Simulation summary

the gas-phase dissociation GaCl3(OH2)⁻ (in loosely held pieces) → GaCl2(OH2)⁻ (as loosely held pieces) + Cl was studied in ωB97M-V//ωB97X-D3(BJ) (remark: not checked against measurements), where its reaction energy for dissociation at 0 K equals 2.82 eV.